According to DFT-r2SCAN, RuIr2Cu (P4/mmm) has a density of states at the Fermi energy including spin-orbit interaction of 0.84 per eV per atom and a cohesive energy with SOC of 5.67 eV atom⁻¹.

According to DFT-r2SCAN, Sc3NiIr2 (Cmmm) has a density of states at the Fermi energy including spin-orbit interaction of 0.45 per eV per atom and a cohesive energy with SOC of 5.79 eV atom⁻¹.

At the DFT-r2SCAN level, Sc₃PtAl₃Ge₂ (No. 189) shows a density of states at the Fermi energy including spin-orbit interaction of 0.44 per eV per atom.

According to DFT-r2SCAN, YMgSn₂ (No. 121) has a density of states at the Fermi energy including spin-orbit interaction of 0.19 per eV per atom.

According to DFT-r2SCAN, Sr₂PtIn (No. 38) has a density of states at the Fermi energy including spin-orbit interaction of 0.64 per eV per atom.

According to DFT-r2SCAN, SrTaS₃ (No. 62) has a density of states at the Fermi energy including spin-orbit interaction of 0.20 per eV per atom.

According to DFT-r2SCAN, FeCo₅Pt₆ (No. 71) has a density of states at the Fermi energy including spin-orbit interaction of 0.72 per eV per atom and a cohesive energy with SOC of 5.06 eV atom⁻¹.

According to DFT-r2SCAN, HfNbSb (No. 62) has a density of states at the Fermi energy including spin-orbit interaction of 0.43 per eV per atom.

At the DFT-r2SCAN level, MgPd₃Pt₂ (No. 11) shows a density of states at the Fermi energy including spin-orbit interaction of 0.88 per eV per atom.

At the DFT-r2SCAN level, PtAuZn₆ (No. 166) shows a density of states at the Fermi energy including spin-orbit interaction of 0.22 per eV per atom.

At the DFT-r2SCAN level, Sc₄Co₂Sn₅ (No. 10) shows a density of states at the Fermi energy including spin-orbit interaction of 0.40 per eV per atom.

According to DFT-r2SCAN, Ni6CuSn (P-6m2) has a density of states at the Fermi energy including spin-orbit interaction of 1.00 per eV per atom.

At the DFT-r2SCAN level, ZnInSn (No. 2) shows a density of states at the Fermi energy including spin-orbit interaction of 0.36 per eV per atom.

At the DFT-r2SCAN level, LaAuGe (No. 194) shows a density of states at the Fermi energy including spin-orbit interaction of 0.24 per eV per atom.

According to DFT-r2SCAN, Fr₂NbTe₃O₁₂ (No. 166) has a density of states at the Fermi energy including spin-orbit interaction of 0.18 per eV per atom.

At the DFT-r2SCAN level, BaAgAu₃ (No. 63) shows a density of states at the Fermi energy including spin-orbit interaction of 0.16 per eV per atom.

At the DFT-r2SCAN level, TiPt₃Zn₂ (No. 123) shows a density of states at the Fermi energy including spin-orbit interaction of 0.34 per eV per atom and a cohesive energy with SOC of 4.59 eV atom⁻¹.

According to DFT-r2SCAN, Hf2IrCu (P21/m) has a density of states at the Fermi energy including spin-orbit interaction of 0.48 per eV per atom and a cohesive energy with SOC of 6.25 eV atom⁻¹.

At the DFT-r2SCAN level, Hf2Co2PdAl5 (P4/mbm) shows a density of states at the Fermi energy including spin-orbit interaction of 0.34 per eV per atom.

According to DFT-r2SCAN, YbNiB₄ (No. 55) has a density of states at the Fermi energy including spin-orbit interaction of 0.54 per eV per atom.

At the DFT-r2SCAN level, MgRuIrSn (F-43m) shows a density of states at the Fermi energy including spin-orbit interaction of 0.29 per eV per atom.

At the DFT-r2SCAN level, Hf₄ZnInC₂ (No. 187) shows a density of states at the Fermi energy including spin-orbit interaction of 0.42 per eV per atom.

At the DFT-r2SCAN level, MgNi₆Sb (No. 25) shows a density of states at the Fermi energy including spin-orbit interaction of 0.68 per eV per atom.

According to DFT-r2SCAN, Na₃Tl₂CaO₆ (No. 12) has a density of states at the Fermi energy including spin-orbit interaction of 0.38 per eV per atom.

At the DFT-r2SCAN level, Ru₂TaGe (No. 139) shows a density of states at the Fermi energy including spin-orbit interaction of 0.34 per eV per atom.

At the DFT-r2SCAN level, TaNi₂Ir (No. 123) shows a density of states at the Fermi energy including spin-orbit interaction of 0.22 per eV per atom and a cohesive energy with SOC of 6.23 eV atom⁻¹.

According to DFT-r2SCAN, Sr₂Au₂Zn (No. 12) has a density of states at the Fermi energy including spin-orbit interaction of 0.46 per eV per atom.

At the DFT-r2SCAN level, MgPt (No. 123) shows a density of states at the Fermi energy including spin-orbit interaction of 0.30 per eV per atom and a cohesive energy with SOC of 4.28 eV atom⁻¹.

At the DFT-r2SCAN level, La₂PdCu₃Sb₄ (No. 115) shows a density of states at the Fermi energy including spin-orbit interaction of 0.21 per eV per atom.

At the DFT-r2SCAN level, Ag₂Au₆Zn (No. 136) shows a density of states at the Fermi energy including spin-orbit interaction of 0.28 per eV per atom.

According to DFT-r2SCAN, MgPdCuSn (No. 216) has a density of states at the Fermi energy including spin-orbit interaction of 0.23 per eV per atom.

At the DFT-r2SCAN level, Sr₂InTeO₆ (No. 14) shows a density of states at the Fermi energy including spin-orbit interaction of 0.14 per eV per atom.